Calculated properties

When cleavage through a sheet of Ru on Ti sites in the (100) plane of cubic NTi [Fm-3m] (areal density of Ru 2.79 per nm² (1 every 4 planar primitive cells), neutral cell, cut across a 2.12 Å interlayer gap, mixed Ti/N termination on each face) is calculated with r²SCAN+rVV10 on r²SCAN geometries (remark: not checked against measurements), the rigid ΔW_sep per Ru atom (doped minus pure crystal) is -0.73 eV, the peak cohesive stress in unrelaxed cleavage, approximated by the stress at r2SCAN's peak-stress opening is 32.6 GPa and the relative change in peak traction compared with the pure crystal, estimated at the r2SCAN peak opening is -3.9 %. When cleavage through a sheet of Ru on Mo sites in the (100) plane of cubic Mo [Im-3m] (Γ_Ru = 2.52 nm⁻² (1 per 4 primitive 2D cells), cell charge q = 0, cleaved between atomic planes spaced by 1.58 Å) is calculated with r²SCAN (remark: not checked against measurements; r2SCAN probably overstates the clean faces' magnetism), the rigid ΔW_sep per Ru atom (doped minus pure crystal) is -1.18 eV, the theoretical cohesive strength for rigid-block separation is 40.4 GPa and the relative change in maximum cleavage stress compared with the pristine crystal is -5.9 %.